{"formula": "ZrPtSi2", "sg": "Pmn21", "case": "(100) surface, 6.1 Å film", "xc": "GGA-PBEsol", "remark": "doubtful: it includes the strain energy of another functional's geometry", "surface formation energy [J m-2]": 1.42}